crystal  system  method  remark  E(2 OH) − E(intact molecule) [eV]
one added water molecule (whole or as two hydroxyls) in amorphous In-Ga oxide (In:Ga = 2:1)  at a site beside a void where it rests at charge 0 as two hydroxyls, with O bonded to Ga at 1.91 Å, In at 2.25 Å, and O bonded to In at 2.09 Å, In at 2.13 Å  HSE06  a learned potential made the glass; not checked against measurements, and a related check on crystals missed; one site in one model  -0.74
water molecule taken up intact or as two OH groups by a loosely packed amorphous InGaZnO$_4$ network of density 5.24 g/cm³  at a site beside a void where it rests at charge 0 as two hydroxyls, with O bonded to In at 2.06 Å, In at 2.09 Å, and O bonded to Zn at 2.02 Å, In at 2.33 Å, In at 2.38 Å  HSE06 (relaxed in HSE06)  a learned potential made the glass; not checked against measurements, and a related check on crystals missed; one site in one model  -0.44
one excess H2O in molecular or dissociated (2 OH) form in a-InGaZnO (In/Ga/Zn = 5/1/3)  at a site beside a void where it rests at charge 0 as two hydroxyls, with O bonded to Zn at 1.93 Å, In at 2.14 Å, and O bonded to In at 2.18 Å, Zn at 2.22 Å, In at 2.25 Å  HSE06 (relaxed in HSE06)  a learned potential made the glass; not checked against measurements, and a related check on crystals missed; one site in one model  -0.37
one added water molecule (whole or as two hydroxyls) in amorphous In-Ga-Zn oxide (In:Ga:Zn = 4:1:1)  at a site beside a void where it rests at charge 0 as two hydroxyls, with O bonded to In at 2.06 Å, In at 2.18 Å, and O bonded to Zn at 1.98 Å, In at 2.10 Å  HISS  a learned potential made the glass; not checked against measurements, and a related check on crystals missed; one site in one model; includes a lasting rearrangement of the glass  -1.43
one added water molecule (whole or as two hydroxyls) in amorphous In-Ga oxide (In:Ga = 1:2)  at a site beside a void where it rests at charge 0 as two hydroxyls, with O bonded to Ga at 1.84 Å, Ga at 1.94 Å, and O bonded to Ga at 1.93 Å, Ga at 2.01 Å  DD-PBE0  a learned potential made the glass; not checked against measurements, and a related check on crystals missed; one site in one model  -0.90
one added water molecule (whole or as two hydroxyls) in amorphous In-Ga-Zn oxide (In:Ga:Zn = 1:4:1)  at a site beside a void where it rests at charge 0 as two hydroxyls, with O bonded to Ga at 1.97 Å, In at 2.19 Å, and O bonded to Ga at 1.97 Å, Ga at 2.04 Å, Zn at 2.44 Å  HSE06  a learned potential made the glass; not checked against measurements, and a related check on crystals missed; one site in one model; includes a lasting rearrangement of the glass  -0.23
one added water molecule (whole or as two hydroxyls) in amorphous In-Ga-Zn oxide (In:Ga:Zn = 2:1:2)  at a site beside a void where it rests at charge 0 as two hydroxyls, with O bonded to Zn at 1.90 Å, In at 2.18 Å, and O bonded to Zn at 2.06 Å, Zn at 2.16 Å, Zn at 2.22 Å  HSE06 (relaxed in HSE06)  a learned potential made the glass; not checked against measurements, and a related check on crystals missed; one site in one model; includes a lasting rearrangement of the glass  -0.20
one added water molecule (whole or as two hydroxyls) in amorphous Ga-Zn oxide (Ga:Zn = 1:5)  at a site beside a void where it rests at charge 0 as two hydroxyls, with O bonded to Ga at 1.90 Å, Zn at 2.01 Å, Zn at 2.10 Å, and O bonded to Zn at 1.95 Å, Zn at 2.06 Å  HISS  a learned potential made the glass; not checked against measurements, and a related check on crystals missed; one site in one model; includes a lasting rearrangement of the glass  -0.56
one added water molecule (whole or as two hydroxyls) in amorphous In-Ga oxide (In:Ga = 1:1)  at a site beside a void where it rests at charge 0 as two hydroxyls, with O bonded to Ga at 1.86 Å, In at 2.05 Å, and O bonded to In at 2.12 Å, In at 2.17 Å  HSE06  a learned potential made the glass; not checked against measurements, and a related check on crystals missed; one site in one model; includes a lasting rearrangement of the glass  -0.54
one added water molecule (whole or as two hydroxyls) in amorphous Ga-Zn oxide (Ga:Zn = 1:1)  at a site beside a void where it rests at charge 0 as two hydroxyls, with O bonded to Zn at 1.96 Å, Zn at 2.02 Å, Zn at 2.14 Å, and O bonded to Zn at 1.95 Å, Zn at 1.99 Å, Zn at 2.35 Å  DD-PBE0  a learned potential made the glass; not checked against measurements, and a related check on crystals missed; one site in one model  -0.17
one added water molecule (whole or as two hydroxyls) in amorphous In-Ga-Zn oxide (In:Ga:Zn = 5:1:6)  mean over sites beside voids  r2SCAN  a learned potential made the glass; not checked against measurements, and a related check on crystals missed  -0.47
one added water molecule (whole or as two hydroxyls) in amorphous In-Ga-Zn oxide (In:Ga:Zn = 3:1:2)  at a site beside a void where it rests at charge 0 as two hydroxyls, with O bonded to Ga at 1.86 Å, Zn at 2.02 Å, and O bonded to In at 2.11 Å, In at 2.33 Å  DD-PBE0  a learned potential made the glass; not checked against measurements, and a related check on crystals missed; one site in one model  -0.74
one excess H2O in molecular or dissociated (2 OH) form in a-InGaZnO (In/Ga/Zn = 3/1/1)  at a site beside a void where it rests at charge 0 as two hydroxyls, with O bonded to Ga at 1.89 Å, In at 2.23 Å, and O bonded to Ga at 1.97 Å, In at 2.23 Å  HISS  a learned potential made the glass; not checked against measurements, and a related check on crystals missed; one site in one model  -0.47
one excess H2O in molecular or dissociated (2 OH) form in a-InGaZnO (In/Ga/Zn = 2/1/1)  at a site beside a void where it rests at charge 0 as two hydroxyls, with O bonded to Zn at 1.97 Å, Zn at 2.04 Å, Ga at 2.08 Å, and O bonded to Zn at 2.01 Å, In at 2.23 Å, In at 2.35 Å  HISS  a learned potential made the glass; not checked against measurements, and a related check on crystals missed; one site in one model; includes a lasting rearrangement of the glass  -1.12
one added water molecule (whole or as two hydroxyls) in amorphous In-Ga oxide (In:Ga = 1:5)  at a site beside a void where it rests at charge 0 as two hydroxyls, with O bonded to Ga at 1.88 Å, Ga at 1.90 Å, and O bonded to Ga at 1.96 Å, Ga at 2.10 Å  HSE06 (relaxed in HSE06)  a learned potential made the glass; not checked against measurements, and a related check on crystals missed; one site in one model  -0.35
extra H2O (molecular or dissociated to form two hydroxyls) in amorphous Ga$_2$O$_3$  at a site beside a void where it rests at charge 0 as two hydroxyls, with O bonded to Ga at 1.90 Å, Ga at 1.97 Å, and O bonded to Ga at 1.91 Å, Ga at 2.02 Å  r2SCAN  a learned potential made the glass; not checked against measurements, and a related check on crystals missed; one site in one model  -0.41
one excess H2O in molecular or dissociated (2 OH) form in a-InGaZnO (In/Ga/Zn = 2/3/1)  at a site beside a void where it rests at charge 0 as a whole molecule, with O bonded to In at 2.26 Å  HISS  a learned potential made the glass; not checked against measurements, and a related check on crystals missed; one site in one model  0.14
one added water molecule (whole or as two hydroxyls) in amorphous In-Zn oxide (In:Zn = 1:3)  at a site beside a void where it rests at charge 0 as two hydroxyls, with O bonded to Zn at 1.96 Å, Zn at 2.08 Å, Zn at 2.48 Å, and O bonded to Zn at 2.07 Å, In at 2.16 Å, Zn at 2.37 Å  HSE06  a learned potential made the glass; not checked against measurements, and a related check on crystals missed; one site in one model  -0.58
extra H2O (molecular or dissociated to form two hydroxyls) in amorphous In$_2$O$_3$  at a site beside a void where it rests at charge 0 as two hydroxyls, with O bonded to In at 2.14 Å, In at 2.20 Å, and O bonded to In at 2.15 Å, In at 2.22 Å, In at 2.23 Å  HSE06  a learned potential made the glass; not checked against measurements, and a related check on crystals missed; one site in one model  -0.71
one added water molecule (whole or as two hydroxyls) in amorphous In-Zn oxide (In:Zn = 1:1)  at a site beside a void where it rests at charge 0 as two hydroxyls, with O bonded to Zn at 1.99 Å, Zn at 2.10 Å, In at 2.30 Å, and O bonded to In at 2.15 Å, In at 2.23 Å  HSE06 (relaxed in HSE06)  a learned potential made the glass; not checked against measurements, and a related check on crystals missed; one site in one model  -0.46
one added water molecule (whole or as two hydroxyls) in amorphous In-Zn oxide (In:Zn = 1:2)  at a site beside a void where it rests at charge 0 as two hydroxyls, with O bonded to In at 2.12 Å, In at 2.20 Å, and O bonded to Zn at 1.99 Å, In at 2.25 Å, In at 2.33 Å  r2SCAN  a learned potential made the glass; not checked against measurements, and a related check on crystals missed; one site in one model  -0.21
one excess H2O in molecular or dissociated (2 OH) form in a-InGaZnO (In/Ga/Zn = 4/2/3)  at a site beside a void where it rests at charge 0 as two hydroxyls, with O bonded to Zn at 1.93 Å, Ga at 1.96 Å, and O bonded to Ga at 1.92 Å, Zn at 1.97 Å, In at 2.44 Å  r2SCAN  a learned potential made the glass; not checked against measurements, and a related check on crystals missed; one site in one model  -0.79
one added water molecule (whole or as two hydroxyls) in amorphous Ga-Zn oxide (Ga:Zn = 2:1)  at a site beside a void where it rests at charge 0 as two hydroxyls, with O bonded to Ga at 1.87 Å, Zn at 2.12 Å, and O bonded to Ga at 1.92 Å, Zn at 2.05 Å, Zn at 2.16 Å  HISS  a learned potential made the glass; not checked against measurements, and a related check on crystals missed; one site in one model; includes a lasting rearrangement of the glass  -0.33
one excess H2O in molecular or dissociated (2 OH) form in a-InGaZnO (In/Ga/Zn = 1/1/2)  at a site beside a void where it rests at charge 0 as two hydroxyls, with O bonded to Ga at 1.89 Å, Zn at 2.05 Å, and O bonded to Ga at 1.91 Å, In at 2.11 Å  HISS  a learned potential made the glass; not checked against measurements, and a related check on crystals missed; one site in one model; includes a lasting rearrangement of the glass  -0.31
one added water molecule (whole or as two hydroxyls) in amorphous Ga-Zn oxide (Ga:Zn = 1:2)  at a site beside a void where it rests at charge 0 as two hydroxyls, with O bonded to Ga at 1.90 Å, Zn at 2.02 Å, Zn at 2.43 Å, and O bonded to Zn at 1.96 Å, Zn at 1.97 Å  DD-PBE0  a learned potential made the glass; not checked against measurements, and a related check on crystals missed; one site in one model  -0.41
one added water molecule (whole or as two hydroxyls) in amorphous In-Zn oxide (In:Zn = 2:1)  at a site beside a void where it rests at charge 0 as two hydroxyls, with O bonded to In at 2.20 Å, In at 2.31 Å, In at 2.40 Å, and O bonded to Zn at 2.02 Å, In at 2.26 Å  DD-PBE0  a learned potential made the glass; not checked against measurements, and a related check on crystals missed; one site in one model  -0.32
one excess H2O in molecular or dissociated (2 OH) form in a-InGaZnO (In/Ga/Zn = 1/1/4)  at a site beside a void where it rests at charge 0 as two hydroxyls, with O bonded to Zn at 2.06 Å, Zn at 2.07 Å, Zn at 2.14 Å, and O bonded to Ga at 2.02 Å, Zn at 2.03 Å, Zn at 2.24 Å  HSE06 (relaxed in HSE06)  a learned potential made the glass; not checked against measurements, and a related check on crystals missed; one site in one model  -0.60
one excess H2O in molecular or dissociated (2 OH) form in a-InGaZnO (In/Ga/Zn = 2/1/3)  void-adjacent site average  r2SCAN  a learned potential made the glass; not checked against measurements, and a related check on crystals missed  -0.79
one added water molecule (whole or as two hydroxyls) in amorphous In-Ga-Zn oxide (In:Ga:Zn = 1:3:6)  mean over sites beside voids  HSE06 (relaxed in HSE06)  a learned potential made the glass; not checked against measurements, and a related check on crystals missed  -0.45